TiTa4 (R-3m), -1.2% (0001) biaxial strain | EAM (force field) | lowest ω_opt(Γ) (< 0 if imaginary) 105.6 1/cm
HfTaCSb (P63mc), on the lattice of HfZrCSb | DFT-PBEsol | room-temperature resistivity 29 μΩ-cm
MnCu5 (Cmmm) | HSEsol | mean atomic volume 12 Å^3/atom
CaCd2Ag2 (I4/mmm), on the lattice of CaAu2Ag2 | MS-B86bl | density of states N(E) averaged over approximately EF ± 0.2 eV 0.445 states/eV per atom
Ta3W2V (P4/mmm) | DFT-PBEsol | density of states N(E) averaged over approximately EF ± 0.2 eV 1.013 states/eV per atom | Voigt–Reuss–Hill shear modulus 67.63 GPa | Young's modulus (Voigt–Reuss–Hill average) 185.3 GPa | single-crystal elastic constant C11 352.3 GPa | single-crystal elastic constant C12 172.9 GPa | single-crystal elastic constant C13 184.8 GPa
BaLaCu4 (P6/mmm) | DFT-PBEsol | heat of formation -0.1 eV atom⁻¹
B2NP (P-4m2), +1.5% (110) biaxial strain | DFT-PBEsol | calculated Eg 0.9 eV
LaLuS3 (Pnma) | hybrid DFT (HSE06) | mass density 5.574 g cm⁻³ | mean NN distance 2.689 Å | unit-cell parameter a 7.332 Å | unit cell dimension b 9.900 Å | lattice constant c 6.731 Å | average first-shell bond length around the S site 2.751 Å